Simulation summary

crystal; system; theory; remark; bond cleavage energy at 0 K [eV]
the gas-phase dissociation SnMe(NMe2)3 → SnMe(NMe2)2 + NMe2; -; B2GP-PLYP-D3(BJ)//ωB97X-D3(BJ); not checked against measurements; 2.55
gas-phase dissociation YMe2 → YMe + CH3; -; r2SCAN-D4//ωB97X-D3(BJ); not checked against measurements; 2.63
AlH2(PH3) + H channel of gas-phase AlH3(PH3) dissociation; -; PBE0-D3(BJ)//ωB97X-D3(BJ); not checked against measurements; 3.35
reaction Ge(SiH3)4(g) → Ge(SiH3)3(g) + SiH3(g); -; ωB97M-V//ωB97X-D3(BJ); not checked against measurements; 2.98
the gas-phase dissociation Ru(EtCp)(dmpd) → Ru(dmpd) + EtCp; dmpd: 2,4-dimethylpentadienyl; r2SCAN-D4//ωB97X-D3(BJ); not checked against measurements; 5.20
gas-phase dissociation Sn(tBu)(NMe2)2 → Sn(NMe2)2 + tBu; -; ωB97M-V//ωB97X-D3(BJ); not checked against measurements; 0.58
the gas-phase dissociation WF5(SH) → WF4(SH) + F; -; PBE0-D3(BJ)//ωB97X-D3(BJ); not checked against measurements; 4.10
the gas-phase dissociation MoCp(OMe) → MoCp + OCH3; -; r2SCAN-D4//ωB97X-D3(BJ); not checked against measurements; 4.70
the gas-phase dissociation BMe2(OiPr) → BMe(OiPr) + CH3; -; CCSD(T)//ωB97X-D3(BJ); not checked against measurements; 4.33
the gas-phase dissociation RhCp2 → RhCp + Cp; -; r2SCAN-D4//ωB97X-D3(BJ); not checked against measurements; 3.84
the gas-phase dissociation MgF(NH2) → MgF + NH2; -; PBE0-D3(BJ)//ωB97X-D3(BJ); not checked against measurements; 3.33
HfCl3(PH3) + Cl channel of gas-phase HfCl4(PH3) dissociation; -; r2SCAN-D4//ωB97X-D3(BJ); not checked against measurements; 5.06
SiCl2(NH2) + Cl channel of gas-phase SiCl3(NH2) dissociation; -; PBE0-D3(BJ)//ωB97X-D3(BJ); not checked against measurements; 4.64
CF3 + I channel of gas-phase CF3I dissociation; -; ωB97M-V//ωB97X-D3(BJ); not checked against measurements; 2.27
the gas-phase dissociation SbOCl → SbO + Cl; -; B2GP-PLYP-D3(BJ)//ωB97X-D3(BJ); not checked against measurements; 3.34
reaction Sb(SH)3(g) → Sb(SH)2(g) + SH(g); -; B2GP-PLYP-D3(BJ)//ωB97X-D3(BJ); not checked against measurements; 2.52
SiH(NSi2H6) + H channel of gas-phase SiH2(NSi2H6) dissociation; -; r2SCAN-D4//ωB97X-D3(BJ); not checked against measurements; 2.55
gas-phase dissociation TiCl2(OEt) → TiCl(OEt) + Cl; -; PBE0-D3(BJ)//ωB97X-D3(BJ); not checked against measurements; 4.71
the gas-phase dissociation In(AsH3) → In + AsH3; -; ωB97M-V//ωB97X-D3(BJ); not checked against measurements; -0.04
gas-phase dissociation 4-NCC6H4NH2 → C6H6N (SMILES Nc1cc[c]cc1) + CN; parent molecule: 4-aminobenzonitrile; ωB97M-V//ωB97X-D3(BJ); not checked against measurements; 6.20
reaction SiCl3(NSi2H6)(g) → SiCl3(g) + NSi2H6(g); -; ωB97M-V//ωB97X-D3(BJ); not checked against measurements; 5.01
gas-phase dissociation AlMe2(OH2) → AlMe(OH2) + CH3; -; ωB97M-V//ωB97X-D3(BJ); not checked against measurements; 1.98
gas-phase dissociation MoCp(NH2) → MoCp + NH2; -; B2GP-PLYP-D3(BJ)//ωB97X-D3(BJ); not checked against measurements; 4.42
reaction B(NH2)2(g) → B(NH2)(g) + NH2(g); -; ωB97M-V//ωB97X-D3(BJ); not checked against measurements; 3.81